First-principles data

Formula	Symmetry	Method	Elastic constant C44 [GPa]	Poisson's ratio (Hill average)	Longitudinal speed of sound in a polycrystal [km/s]	Transverse speed of sound in a polycrystal [km/s]	Elastic Debye temperature [K]
Ta2Ni4Al3Ga3	I4/mmm	MACE-MPA-0 (machine-learned potential)	103.9	0.335	5.309	2.645	370.5
BaLiAs	P4/nmm	SevenNet-l3i5 (machine-learned potential)	12.79	0.251	3.205	1.848	203.3
Zn4Co3Rh	P4/mmm	PET-OMat-S (machine-learned potential)	109.9	0.338	5.021	2.486	357.8
InAg2BS4	I-4	PET-OMat-S (machine-learned potential)	25.33	0.357	4.454	2.098	256.5